Computed values

- dehydrated amorphous SiO2 surface exposing strained silicon atoms and bearing 1.4 free OH groups per square nanometer, C atom (bonded to 2 O and C) of intact adsorbed acetic acid, surface coverage 0.69 nm⁻²: r2SCAN on r2SCAN+rVV10 geometries (remark: one small patch, and a learned potential made the glass; the surface is metastable, as it has a lower form; at best metastable, as a reacted form is lower) ground-state QTAIM charge of C 1.61 e
- clean Ru(0001), C atom (bonded to O and 2 C, and to Ru of the surface) of intact adsorbed acetone, surface coverage 0.99 nm⁻²: r2SCAN on r2SCAN+rVV10 geometries ground-state QTAIM charge of C 0.36 e, Bader charge on C in the core-hole state, including the charge of the hole -0.56 e, adsorbate Bader electron gain in the core-hole state (overstates charge transfer) 0.86